Calculated properties

Formula; Space group; System; Theory; d_max from Mo to its first coordination shell [Å]; Relative volume variation [%]
Mo2NiPt; Pmm2; at 4 GPa; DFT-r2SCAN; 2.822; -1.405